Relaxed structures from a DFT study of the reaction Si2H5* → SiH(SiH3)* + H* (decomposition of an adsorbed fragment; the group's H moves to a surface Ge atom that is two bonds from its site, and its Si atom bonds to a surface Ge atom that is two bonds from its site) at the two atoms of one dimer (Ge-Si2H5 and Ge-H) on otherwise clean Si(001)-2×1, with its top layer of Ge

They can include metastable forms and reference structures, such as a clean host or a free molecule. Learned potentials proposed many of the starting structures, and made any amorphous part.

A slab (Ge16H38Si98), relaxed in r2SCAN+rVV10 with the first 64 atoms held:
152
Lattice="15.3748 0 0 0 15.3748 0 0 0 27.5" pbc="T T F"
H 1.922 0.789 6
H 5.766 0.789 6
H 9.609 0.789 6
H 13.453 0.789 6
H 1.922 3.055 6
H 5.766 3.055 6
H 9.609 3.055 6
H 13.453 3.055 6
H 1.922 4.633 6
H 5.766 4.633 6
H 9.609 4.633 6
H 13.453 4.633 6
H 1.922 6.899 6
H 5.766 6.899 6
H 9.609 6.899 6
H 13.453 6.899 6
H 1.922 8.476 6
H 5.766 8.476 6
H 9.609 8.476 6
H 13.453 8.476 6
H 1.922 10.742 6
H 5.766 10.742 6
H 9.609 10.742 6
H 13.453 10.742 6
H 1.922 12.32 6
H 5.766 12.32 6
H 9.609 12.32 6
H 13.453 12.32 6
H 1.922 14.586 6
H 5.766 14.586 6
H 9.609 14.586 6
H 13.453 14.586 6
Si 1.922 1.922 6.968
Si 5.766 1.922 6.968
Si 9.609 1.922 6.968
Si 13.453 1.922 6.968
Si 1.922 5.766 6.968
Si 5.766 5.766 6.968
Si 9.609 5.766 6.968
Si 13.453 5.766 6.968
Si 1.922 9.609 6.968
Si 5.766 9.609 6.968
Si 9.609 9.609 6.968
Si 13.453 9.609 6.968
Si 1.922 13.453 6.968
Si 5.766 13.453 6.968
Si 9.609 13.453 6.968
Si 13.453 13.453 6.968
Si 0 1.922 8.327
Si 3.844 1.922 8.327
Si 7.687 1.922 8.327
Si 11.531 1.922 8.327
Si 0 5.766 8.327
Si 3.844 5.766 8.327
Si 7.687 5.766 8.327
Si 11.531 5.766 8.327
Si 0 9.609 8.327
Si 3.844 9.609 8.327
Si 7.687 9.609 8.327
Si 11.531 9.609 8.327
Si 0 13.453 8.327
Si 3.844 13.453 8.327
Si 7.687 13.453 8.327
Si 11.531 13.453 8.327
Si 3.858 0 9.686
Si 7.637 0 9.686
Si 11.543 0 9.688
Si 15.323 -0.001 9.684
Si 3.888 3.843 9.684
Si 7.674 3.841 9.68
Si 11.582 3.844 9.688
Si 15.356 3.844 9.686
Si 3.856 7.687 9.684
Si 7.645 7.687 9.681
Si 11.555 7.687 9.682
Si 15.322 7.687 9.686
Si 3.888 11.532 9.682
Si 7.675 11.535 9.678
Si 11.585 11.532 9.686
Si 15.356 11.532 9.684
Si 9.584 0.002 10.972
Si 1.938 3.845 10.966
Si 9.627 3.844 10.964
Si 1.898 7.685 10.963
Si 9.597 7.687 10.956
Si 1.937 11.533 10.963
Si 9.63 11.537 10.958
Si 1.898 15.373 10.963
Si 5.744 -0.001 11.123
Si 13.428 -0.001 11.122
Si 5.79 3.836 11.11
Si 13.476 3.852 11.13
Si 5.749 7.684 11.109
Si 13.432 7.688 11.131
Si 5.789 11.541 11.105
Si 13.478 11.524 11.129
Si 1.92 1.92 12.297
Si 9.614 1.926 12.309
Si 1.924 5.765 12.303
Si 9.647 5.766 12.284
Si 1.919 9.611 12.291
Si 9.655 9.615 12.271
Si 1.925 13.453 12.303
Si 9.617 13.451 12.308
Si 5.769 1.922 12.519
Si 13.456 1.921 12.516
Si 5.754 5.758 12.5
Si 13.447 5.77 12.538
Si 5.754 9.616 12.486
Si 13.45 9.607 12.537
Si 5.769 13.45 12.518
Si 13.459 13.451 12.519
Si 7.771 5.795 13.74
Si 7.775 9.581 13.714
Si 0.075 1.79 13.794
Si 7.762 1.786 13.804
Si 3.769 2.042 13.787
Si 11.464 2.05 13.801
Si 3.766 5.628 13.78
Si 11.432 5.684 13.803
Si 0.082 5.908 13.805
Si 0.086 9.468 13.803
Si 3.763 9.742 13.756
Si 11.434 9.697 13.797
Si 3.776 13.317 13.796
Si 11.466 13.326 13.802
Si 0.08 13.577 13.8
Si 7.764 13.587 13.801
Ge 10.603 0 14.608
Ge 0.934 3.846 14.592
Ge 8.687 3.797 14.636
Ge 0.949 11.523 14.601
Ge 8.684 11.573 14.626
Ge 2.912 15.367 14.604
Ge 2.99 7.689 14.671
Ge 8.414 7.697 15.04
Ge 10.92 7.693 14.996
Ge 3.313 3.835 15.39
Ge 11.062 3.86 15.405
Ge 0.554 7.689 15.443
Ge 3.335 11.512 15.393
Ge 11.058 11.516 15.404
Ge 0.531 15.373 15.409
Ge 8.218 15.373 15.411
H 4.32 8.023 16.335
H 11.403 7.697 16.456
H 5.038 5.806 16.946
Si 7.429 7.88 17.197
Si 5.178 7.238 17.313
H 7.579 9.286 17.662
H 8.134 6.988 18.159
H 4.584 7.468 18.654

A slab (Ge16H38Si98), relaxed in r2SCAN+rVV10 with the first 64 atoms held:
152
Lattice="15.3748 0 0 0 15.3748 0 0 0 27.5" pbc="T T F"
H 1.922 0.789 6
H 5.766 0.789 6
H 9.609 0.789 6
H 13.453 0.789 6
H 1.922 3.055 6
H 5.766 3.055 6
H 9.609 3.055 6
H 13.453 3.055 6
H 1.922 4.633 6
H 5.766 4.633 6
H 9.609 4.633 6
H 13.453 4.633 6
H 1.922 6.899 6
H 5.766 6.899 6
H 9.609 6.899 6
H 13.453 6.899 6
H 1.922 8.476 6
H 5.766 8.476 6
H 9.609 8.476 6
H 13.453 8.476 6
H 1.922 10.742 6
H 5.766 10.742 6
H 9.609 10.742 6
H 13.453 10.742 6
H 1.922 12.32 6
H 5.766 12.32 6
H 9.609 12.32 6
H 13.453 12.32 6
H 1.922 14.586 6
H 5.766 14.586 6
H 9.609 14.586 6
H 13.453 14.586 6
Si 1.922 1.922 6.968
Si 5.766 1.922 6.968
Si 9.609 1.922 6.968
Si 13.453 1.922 6.968
Si 1.922 5.766 6.968
Si 5.766 5.766 6.968
Si 9.609 5.766 6.968
Si 13.453 5.766 6.968
Si 1.922 9.609 6.968
Si 5.766 9.609 6.968
Si 9.609 9.609 6.968
Si 13.453 9.609 6.968
Si 1.922 13.453 6.968
Si 5.766 13.453 6.968
Si 9.609 13.453 6.968
Si 13.453 13.453 6.968
Si 0 1.922 8.327
Si 3.844 1.922 8.327
Si 7.687 1.922 8.327
Si 11.531 1.922 8.327
Si 0 5.766 8.327
Si 3.844 5.766 8.327
Si 7.687 5.766 8.327
Si 11.531 5.766 8.327
Si 0 9.609 8.327
Si 3.844 9.609 8.327
Si 7.687 9.609 8.327
Si 11.531 9.609 8.327
Si 0 13.453 8.327
Si 3.844 13.453 8.327
Si 7.687 13.453 8.327
Si 11.531 13.453 8.327
Si 3.859 0 9.688
Si 7.639 0.001 9.69
Si 11.538 0 9.69
Si 15.321 0.001 9.686
Si 3.89 3.841 9.68
Si 7.674 3.84 9.678
Si 11.586 3.839 9.68
Si 15.358 3.844 9.685
Si 3.856 7.689 9.684
Si 7.648 7.688 9.682
Si 11.559 7.692 9.676
Si 15.323 7.688 9.687
Si 3.89 11.532 9.684
Si 7.673 11.533 9.682
Si 11.576 11.531 9.688
Si 15.354 11.53 9.687
Si 9.634 3.832 10.949
Si 9.606 7.693 10.949
Si 1.897 0.001 10.965
Si 9.583 0.005 10.983
Si 1.943 3.843 10.963
Si 1.899 7.687 10.966
Si 1.94 11.531 10.964
Si 9.623 11.531 10.969
Si 5.745 0.001 11.127
Si 13.425 0.003 11.123
Si 5.787 3.832 11.106
Si 13.476 3.848 11.124
Si 5.748 7.69 11.108
Si 13.431 7.688 11.128
Si 5.789 11.538 11.115
Si 13.47 11.526 11.128
Si 9.675 5.76 12.242
Si 1.92 1.923 12.302
Si 9.605 1.932 12.318
Si 1.924 5.764 12.302
Si 1.917 9.61 12.302
Si 9.641 9.608 12.289
Si 9.611 13.45 12.313
Si 1.92 13.453 12.3
Si 5.771 1.925 12.525
Si 13.446 1.926 12.519
Si 5.753 5.76 12.483
Si 13.44 5.765 12.525
Si 5.75 9.612 12.505
Si 13.431 9.609 12.533
Si 5.768 13.452 12.524
Si 13.449 13.454 12.517
Si 7.805 5.793 13.647
Si 0.07 1.795 13.795
Si 7.766 1.797 13.81
Si 3.771 2.053 13.794
Si 11.456 2.067 13.807
Si 3.777 5.639 13.791
Si 11.434 5.666 13.789
Si 0.071 5.893 13.79
Si 0.065 9.478 13.794
Si 7.765 9.574 13.75
Si 3.765 9.743 13.795
Si 11.424 9.692 13.809
Si 3.767 13.327 13.794
Si 11.459 13.332 13.806
Si 0.071 13.58 13.793
Si 7.761 13.59 13.812
Ge 2.905 0.003 14.603
Ge 10.598 0.013 14.605
Ge 0.934 3.846 14.609
Ge 2.914 7.688 14.603
Ge 0.929 11.528 14.603
Ge 8.682 11.575 14.642
Ge 8.624 3.83 14.714
Ge 8.423 7.651 15.014
Ge 10.925 7.67 14.99
Ge 0.523 -0.001 15.405
Ge 8.217 0.01 15.413
Ge 3.326 3.847 15.405
Ge 11.06 3.872 15.423
Ge 0.531 7.684 15.404
Ge 3.313 11.536 15.408
Ge 11.059 11.519 15.409
H 7.608 4.061 16.402
H 11.403 7.659 16.453
H 5.773 7.341 16.751
Si 7.232 7.191 17.018
Si 7.62 4.964 17.649
H 7.598 8.054 18.173
H 8.953 4.756 18.259
H 6.559 4.374 18.502

A slab (Ge16H38Si98), relaxed in r2SCAN+rVV10 with the first 64 atoms held:
152
Lattice="15.3748 0 0 0 15.3748 0 0 0 27.5" pbc="T T F"
H 1.922 0.789 6
H 5.766 0.789 6
H 9.609 0.789 6
H 13.453 0.789 6
H 1.922 3.055 6
H 5.766 3.055 6
H 9.609 3.055 6
H 13.453 3.055 6
H 1.922 4.633 6
H 5.766 4.633 6
H 9.609 4.633 6
H 13.453 4.633 6
H 1.922 6.899 6
H 5.766 6.899 6
H 9.609 6.899 6
H 13.453 6.899 6
H 1.922 8.476 6
H 5.766 8.476 6
H 9.609 8.476 6
H 13.453 8.476 6
H 1.922 10.742 6
H 5.766 10.742 6
H 9.609 10.742 6
H 13.453 10.742 6
H 1.922 12.32 6
H 5.766 12.32 6
H 9.609 12.32 6
H 13.453 12.32 6
H 1.922 14.586 6
H 5.766 14.586 6
H 9.609 14.586 6
H 13.453 14.586 6
Si 1.922 1.922 6.968
Si 5.766 1.922 6.968
Si 9.609 1.922 6.968
Si 13.453 1.922 6.968
Si 1.922 5.766 6.968
Si 5.766 5.766 6.968
Si 9.609 5.766 6.968
Si 13.453 5.766 6.968
Si 1.922 9.609 6.968
Si 5.766 9.609 6.968
Si 9.609 9.609 6.968
Si 13.453 9.609 6.968
Si 1.922 13.453 6.968
Si 5.766 13.453 6.968
Si 9.609 13.453 6.968
Si 13.453 13.453 6.968
Si 0 1.922 8.327
Si 3.844 1.922 8.327
Si 7.687 1.922 8.327
Si 11.531 1.922 8.327
Si 0 5.766 8.327
Si 3.844 5.766 8.327
Si 7.687 5.766 8.327
Si 11.531 5.766 8.327
Si 0 9.609 8.327
Si 3.844 9.609 8.327
Si 7.687 9.609 8.327
Si 11.531 9.609 8.327
Si 0 13.453 8.327
Si 3.844 13.453 8.327
Si 7.687 13.453 8.327
Si 11.531 13.453 8.327
Si 3.873 0 9.691
Si 7.659 0 9.694
Si 11.565 0 9.679
Si 15.338 -0.001 9.679
Si 3.877 3.844 9.679
Si 7.657 3.842 9.677
Si 11.566 3.843 9.692
Si 15.347 3.843 9.692
Si 3.874 7.687 9.692
Si 7.648 7.687 9.687
Si 11.559 7.687 9.677
Si 15.339 7.687 9.678
Si 3.876 11.531 9.677
Si 7.658 11.533 9.675
Si 11.567 11.533 9.691
Si 15.345 11.533 9.69
Si 9.623 0.002 10.972
Si 1.931 3.846 10.969
Si 9.605 3.843 10.963
Si 1.909 7.685 10.962
Si 9.611 7.688 10.955
Si 1.929 11.532 10.965
Si 9.606 11.534 10.96
Si 1.91 15.373 10.963
Si 5.765 0 11.132
Si 13.45 -0.001 11.113
Si 5.768 3.844 11.103
Si 13.456 3.844 11.137
Si 5.763 7.686 11.136
Si 13.446 7.688 11.107
Si 5.769 11.532 11.099
Si 13.457 11.532 11.136
Si 1.917 1.918 12.298
Si 9.603 1.927 12.31
Si 1.926 5.767 12.303
Si 9.573 5.765 12.28
Si 1.919 9.609 12.291
Si 9.575 9.613 12.276
Si 1.922 13.453 12.303
Si 9.607 13.452 12.306
Si 5.762 1.931 12.51
Si 13.45 1.914 12.523
Si 5.775 5.749 12.516
Si 13.472 5.78 12.521
Si 5.777 9.626 12.508
Si 13.474 9.597 12.52
Si 5.762 13.443 12.51
Si 13.454 13.46 12.526
Si 11.437 5.805 13.748
Si 11.439 9.574 13.745
Si 3.766 9.743 13.748
Si 0.073 1.783 13.795
Si 11.453 1.782 13.805
Si 3.767 2.045 13.784
Si 7.749 2.056 13.798
Si 3.772 5.627 13.774
Si 7.777 5.672 13.784
Si 0.091 5.913 13.812
Si 0.094 9.462 13.812
Si 7.777 9.707 13.776
Si 3.774 13.311 13.795
Si 7.753 13.324 13.791
Si 0.078 13.583 13.801
Si 11.455 13.597 13.805
Ge 8.603 0.002 14.604
Ge 0.93 3.841 14.589
Ge 10.532 3.798 14.631
Ge 0.942 11.527 14.601
Ge 10.533 11.581 14.626
Ge 2.921 15.366 14.602
Ge 3.019 7.69 14.687
Ge 8.234 7.692 14.984
Ge 10.739 7.691 15.047
Ge 10.986 0.002 15.415
Ge 3.307 3.837 15.385
Ge 8.153 3.862 15.401
Ge 3.328 11.507 15.389
Ge 8.156 11.52 15.392
Ge 0.539 15.373 15.413
Ge 0.572 7.688 15.454
H 4.252 8.015 16.303
H 11.33 7.692 16.464
H 4.836 5.799 17.029
Si 7.353 7.768 17.197
Si 5.073 7.233 17.331
H 7.56 9.116 17.789
H 8.016 6.765 18.074
H 4.459 7.58 18.638

A slab (Ge16H38Si98), relaxed in r2SCAN+rVV10 with the first 64 atoms held:
152
Lattice="15.3748 0 0 0 15.3748 0 0 0 27.5" pbc="T T F"
H 1.922 0.789 6
H 5.766 0.789 6
H 9.609 0.789 6
H 13.453 0.789 6
H 1.922 3.055 6
H 5.766 3.055 6
H 9.609 3.055 6
H 13.453 3.055 6
H 1.922 4.633 6
H 5.766 4.633 6
H 9.609 4.633 6
H 13.453 4.633 6
H 1.922 6.899 6
H 5.766 6.899 6
H 9.609 6.899 6
H 13.453 6.899 6
H 1.922 8.476 6
H 5.766 8.476 6
H 9.609 8.476 6
H 13.453 8.476 6
H 1.922 10.742 6
H 5.766 10.742 6
H 9.609 10.742 6
H 13.453 10.742 6
H 1.922 12.32 6
H 5.766 12.32 6
H 9.609 12.32 6
H 13.453 12.32 6
H 1.922 14.586 6
H 5.766 14.586 6
H 9.609 14.586 6
H 13.453 14.586 6
Si 1.922 1.922 6.968
Si 5.766 1.922 6.968
Si 9.609 1.922 6.968
Si 13.453 1.922 6.968
Si 1.922 5.766 6.968
Si 5.766 5.766 6.968
Si 9.609 5.766 6.968
Si 13.453 5.766 6.968
Si 1.922 9.609 6.968
Si 5.766 9.609 6.968
Si 9.609 9.609 6.968
Si 13.453 9.609 6.968
Si 1.922 13.453 6.968
Si 5.766 13.453 6.968
Si 9.609 13.453 6.968
Si 13.453 13.453 6.968
Si 0 1.922 8.327
Si 3.844 1.922 8.327
Si 7.687 1.922 8.327
Si 11.531 1.922 8.327
Si 0 5.766 8.327
Si 3.844 5.766 8.327
Si 7.687 5.766 8.327
Si 11.531 5.766 8.327
Si 0 9.609 8.327
Si 3.844 9.609 8.327
Si 7.687 9.609 8.327
Si 11.531 9.609 8.327
Si 0 13.453 8.327
Si 3.844 13.453 8.327
Si 7.687 13.453 8.327
Si 11.531 13.453 8.327
Si 3.873 0 9.691
Si 7.658 0 9.695
Si 11.564 0 9.679
Si 15.338 0 9.68
Si 3.88 3.844 9.678
Si 7.657 3.843 9.678
Si 11.565 3.841 9.688
Si 15.348 3.844 9.692
Si 3.874 7.688 9.693
Si 7.647 7.688 9.688
Si 11.558 7.688 9.674
Si 15.339 7.688 9.679
Si 3.88 11.531 9.678
Si 7.656 11.532 9.678
Si 11.563 11.533 9.689
Si 15.347 11.532 9.692
Si 1.91 0 10.964
Si 9.622 0 10.972
Si 1.936 3.845 10.966
Si 9.607 3.841 10.96
Si 1.909 7.688 10.965
Si 9.611 7.689 10.953
Si 1.935 11.53 10.965
Si 9.605 11.532 10.962
Si 5.763 -0.001 11.133
Si 13.449 0 11.112
Si 5.768 3.847 11.107
Si 13.454 3.84 11.13
Si 5.76 7.689 11.138
Si 13.444 7.688 11.103
Si 5.769 11.527 11.108
Si 13.453 11.535 11.13
Si 1.92 1.922 12.301
Si 9.604 1.926 12.306
Si 1.924 5.767 12.303
Si 9.577 5.764 12.272
Si 1.921 9.609 12.303
Si 9.57 9.611 12.278
Si 9.603 13.45 12.305
Si 1.92 13.453 12.301
Si 5.759 1.931 12.511
Si 13.449 1.915 12.523
Si 5.776 5.755 12.52
Si 13.462 5.773 12.509
Si 5.778 9.621 12.524
Si 13.46 9.601 12.51
Si 5.762 13.443 12.513
Si 13.448 13.46 12.523
Si 11.438 5.805 13.744
Si 11.435 9.571 13.744
Si 0.073 1.787 13.795
Si 11.453 1.781 13.804
Si 7.75 2.046 13.791
Si 3.768 2.059 13.794
Si 3.777 5.635 13.791
Si 7.786 5.683 13.773
Si 0.076 5.898 13.797
Si 0.074 9.474 13.798
Si 3.774 9.743 13.789
Si 7.782 9.691 13.789
Si 3.769 13.319 13.792
Si 7.753 13.317 13.795
Si 0.072 13.586 13.793
Si 11.451 13.593 13.804
Ge 2.918 0.001 14.6
Ge 0.93 3.842 14.604
Ge 10.536 3.799 14.626
Ge 2.925 7.689 14.605
Ge 0.927 11.531 14.603
Ge 10.529 11.577 14.627
Ge 8.603 15.37 14.605
Ge 8.252 7.679 15.005
Ge 10.748 7.687 15.047
Ge 10.986 0 15.414
Ge 3.314 3.849 15.409
Ge 8.157 3.864 15.375
Ge 0.539 7.686 15.413
Ge 3.31 11.529 15.407
Ge 8.153 11.51 15.398
Ge 0.535 15.373 15.409
H 11.364 7.689 16.453
H 5.843 7.536 17.019
Si 7.319 7.673 17.195
H 7.575 9.001 17.816
H 9.496 5.57 18.203
H 7.24 4.803 18.6
Si 8.13 5.987 18.612
H 8.205 6.519 19.999

A slab (Ge16H38Si98), relaxed in r2SCAN+rVV10 with the first 64 atoms held:
152
Lattice="15.3748 0 0 0 15.3748 0 0 0 27.5" pbc="T T F"
H 1.922 0.789 6
H 5.766 0.789 6
H 9.609 0.789 6
H 13.453 0.789 6
H 1.922 3.055 6
H 5.766 3.055 6
H 9.609 3.055 6
H 13.453 3.055 6
H 1.922 4.633 6
H 5.766 4.633 6
H 9.609 4.633 6
H 13.453 4.633 6
H 1.922 6.899 6
H 5.766 6.899 6
H 9.609 6.899 6
H 13.453 6.899 6
H 1.922 8.476 6
H 5.766 8.476 6
H 9.609 8.476 6
H 13.453 8.476 6
H 1.922 10.742 6
H 5.766 10.742 6
H 9.609 10.742 6
H 13.453 10.742 6
H 1.922 12.32 6
H 5.766 12.32 6
H 9.609 12.32 6
H 13.453 12.32 6
H 1.922 14.586 6
H 5.766 14.586 6
H 9.609 14.586 6
H 13.453 14.586 6
Si 1.922 1.922 6.968
Si 5.766 1.922 6.968
Si 9.609 1.922 6.968
Si 13.453 1.922 6.968
Si 1.922 5.766 6.968
Si 5.766 5.766 6.968
Si 9.609 5.766 6.968
Si 13.453 5.766 6.968
Si 1.922 9.609 6.968
Si 5.766 9.609 6.968
Si 9.609 9.609 6.968
Si 13.453 9.609 6.968
Si 1.922 13.453 6.968
Si 5.766 13.453 6.968
Si 9.609 13.453 6.968
Si 13.453 13.453 6.968
Si 0 1.922 8.327
Si 3.844 1.922 8.327
Si 7.687 1.922 8.327
Si 11.531 1.922 8.327
Si 0 5.766 8.327
Si 3.844 5.766 8.327
Si 7.687 5.766 8.327
Si 11.531 5.766 8.327
Si 0 9.609 8.327
Si 3.844 9.609 8.327
Si 7.687 9.609 8.327
Si 11.531 9.609 8.327
Si 0 13.453 8.327
Si 3.844 13.453 8.327
Si 7.687 13.453 8.327
Si 11.531 13.453 8.327
Si 3.866 0.001 9.692
Si 7.657 0.003 9.694
Si 11.555 -0.001 9.685
Si 15.328 -0.001 9.684
Si 3.884 3.844 9.682
Si 7.659 3.843 9.68
Si 11.562 3.842 9.692
Si 15.348 3.843 9.691
Si 3.868 7.685 9.689
Si 7.651 7.687 9.686
Si 11.562 7.685 9.674
Si 15.334 7.689 9.682
Si 3.878 11.533 9.675
Si 7.668 11.531 9.672
Si 11.58 11.535 9.682
Si 15.346 11.532 9.691
Si 9.62 11.539 10.944
Si 1.903 -0.001 10.966
Si 1.936 3.844 10.965
Si 9.603 3.843 10.972
Si 1.907 7.688 10.966
Si 9.614 7.683 10.95
Si 1.935 11.531 10.963
Si 9.61 15.372 10.983
Si 5.761 0.01 11.127
Si 5.775 3.848 11.117
Si 13.456 3.838 11.13
Si 5.758 7.677 11.124
Si 13.441 7.697 11.113
Si 5.776 11.534 11.091
Si 13.463 11.536 11.138
Si 13.439 15.362 11.124
Si 9.673 9.616 12.247
Si 1.92 1.923 12.302
Si 9.608 1.925 12.322
Si 1.922 5.766 12.303
Si 9.576 5.768 12.286
Si 1.924 9.611 12.301
Si 9.664 13.439 12.302
Si 1.915 13.45 12.302
Si 5.768 1.931 12.526
Si 13.449 1.912 12.521
Si 5.78 5.76 12.532
Si 13.462 5.772 12.503
Si 5.752 9.621 12.486
Si 13.44 9.607 12.528
Si 5.743 13.446 12.497
Si 13.415 13.453 12.546
Si 11.444 5.807 13.744
Si 7.801 9.582 13.655
Si 0.071 1.786 13.796
Si 11.463 1.777 13.819
Si 3.768 2.059 13.796
Si 7.756 2.069 13.821
Si 3.774 5.634 13.791
Si 7.787 5.681 13.802
Si 0.074 5.898 13.795
Si 0.072 9.48 13.79
Si 3.775 9.743 13.794
Si 11.435 9.714 13.796
Si 3.763 13.322 13.795
Si 11.422 13.425 13.846
Si 7.752 13.454 13.753
Si 0.061 13.579 13.79
Ge 2.912 0.004 14.602
Ge 8.71 0.06 14.638
Ge 0.925 3.841 14.603
Ge 10.55 3.8 14.635
Ge 2.92 7.687 14.602
Ge 0.928 11.531 14.607
Ge 8.715 11.504 14.737
Ge 8.346 7.687 14.991
Ge 10.843 7.739 15.015
Ge 3.309 3.849 15.409
Ge 8.171 3.875 15.414
Ge 0.536 7.692 15.406
Ge 3.319 11.53 15.409
Ge 11.14 11.54 15.409
Ge 11.074 15.314 15.383
Ge 0.531 15.367 15.405
H 7.633 11.288 16.441
H 11.374 7.683 16.456
H 5.777 8.009 16.835
Si 7.246 8.158 17.044
Si 7.643 10.381 17.68
H 7.655 7.295 18.184
H 8.979 10.582 18.289
H 6.586 10.964 18.545

A slab (Ge16H38Si98), relaxed in r2SCAN+rVV10 with the first 64 atoms held:
152
Lattice="15.3748 0 0 0 15.3748 0 0 0 27.5" pbc="T T F"
H 1.922 0.789 6
H 5.766 0.789 6
H 9.609 0.789 6
H 13.453 0.789 6
H 1.922 3.055 6
H 5.766 3.055 6
H 9.609 3.055 6
H 13.453 3.055 6
H 1.922 4.633 6
H 5.766 4.633 6
H 9.609 4.633 6
H 13.453 4.633 6
H 1.922 6.899 6
H 5.766 6.899 6
H 9.609 6.899 6
H 13.453 6.899 6
H 1.922 8.476 6
H 5.766 8.476 6
H 9.609 8.476 6
H 13.453 8.476 6
H 1.922 10.742 6
H 5.766 10.742 6
H 9.609 10.742 6
H 13.453 10.742 6
H 1.922 12.32 6
H 5.766 12.32 6
H 9.609 12.32 6
H 13.453 12.32 6
H 1.922 14.586 6
H 5.766 14.586 6
H 9.609 14.586 6
H 13.453 14.586 6
Si 1.922 1.922 6.968
Si 5.766 1.922 6.968
Si 9.609 1.922 6.968
Si 13.453 1.922 6.968
Si 1.922 5.766 6.968
Si 5.766 5.766 6.968
Si 9.609 5.766 6.968
Si 13.453 5.766 6.968
Si 1.922 9.609 6.968
Si 5.766 9.609 6.968
Si 9.609 9.609 6.968
Si 13.453 9.609 6.968
Si 1.922 13.453 6.968
Si 5.766 13.453 6.968
Si 9.609 13.453 6.968
Si 13.453 13.453 6.968
Si 0 1.922 8.327
Si 3.844 1.922 8.327
Si 7.687 1.922 8.327
Si 11.531 1.922 8.327
Si 0 5.766 8.327
Si 3.844 5.766 8.327
Si 7.687 5.766 8.327
Si 11.531 5.766 8.327
Si 0 9.609 8.327
Si 3.844 9.609 8.327
Si 7.687 9.609 8.327
Si 11.531 9.609 8.327
Si 0 13.453 8.327
Si 3.844 13.453 8.327
Si 7.687 13.453 8.327
Si 11.531 13.453 8.327
Si 3.864 0.004 9.705
Si 7.644 0.003 9.697
Si 11.519 0.006 9.704
Si 15.312 0.002 9.693
Si 3.891 3.839 9.681
Si 7.679 3.836 9.675
Si 11.584 3.826 9.662
Si 15.355 3.842 9.684
Si 3.884 7.693 9.668
Si 7.659 7.691 9.676
Si 11.567 7.703 9.66
Si 15.337 7.69 9.682
Si 3.891 11.526 9.694
Si 7.669 11.531 9.681
Si 11.543 11.528 9.693
Si 15.338 11.53 9.688
Si 9.645 3.797 10.932
Si 1.93 7.685 10.94
Si 9.624 7.712 10.929
Si 1.887 0.002 10.977
Si 9.569 0.031 11.021
Si 1.937 3.839 10.967
Si 1.923 11.535 10.966
Si 9.595 11.516 11
Si 5.759 0.016 11.149
Si 13.414 0.008 11.134
Si 5.788 3.819 11.1
Si 13.467 3.825 11.103
Si 5.762 7.695 11.104
Si 13.443 7.691 11.107
Si 5.796 11.534 11.127
Si 13.443 11.542 11.117
Si 9.747 5.755 12.138
Si 1.919 1.926 12.328
Si 2.022 5.781 12.288
Si 1.981 9.592 12.283
Si 9.596 9.585 12.336
Si 1.92 13.449 12.321
Si 9.599 13.451 12.315
Si 9.559 1.955 12.384
Si 5.801 5.751 12.447
Si 13.406 1.931 12.539
Si 13.391 5.756 12.471
Si 5.784 9.608 12.524
Si 13.356 9.614 12.501
Si 5.787 13.454 12.528
Si 13.417 13.455 12.528
Si 5.815 1.938 12.566
Si 7.9 5.74 13.473
Si 0.043 5.703 13.683
Si 0.019 9.646 13.705
Si 0.041 1.779 13.806
Si 3.792 2.053 13.798
Si 11.427 2.104 13.848
Si 3.842 5.651 13.785
Si 11.423 5.65 13.766
Si 3.787 9.725 13.785
Si 11.385 9.681 13.842
Si 3.785 13.337 13.796
Si 11.428 13.347 13.82
Si 0.045 13.593 13.804
Si 7.769 13.594 13.827
Si 7.773 1.944 13.936
Si 7.746 9.499 13.867
Ge 2.923 0.01 14.612
Ge 10.575 0.042 14.619
Ge 1.048 3.757 14.63
Ge 0.927 7.67 14.6
Ge 1.028 11.604 14.624
Ge 8.664 11.556 14.669
Ge 8.447 4.021 15.041
Ge 8.391 7.473 15.044
Ge 10.889 7.634 14.978
Ge 3.396 7.683 14.96
Ge 8.209 0.032 15.421
Ge 3.42 3.859 15.414
Ge 10.996 3.92 15.428
Ge 3.396 11.525 15.408
Ge 11.043 11.53 15.423
Ge 0.533 15.373 15.402
H 6.042 5.791 16.424
H 11.423 7.599 16.421
H 3.632 7.69 16.476
Si 7.534 5.73 16.555
Si 8.157 5.832 18.808
H 9.637 5.906 18.889
H 7.694 4.622 19.536
H 7.58 7.039 19.457
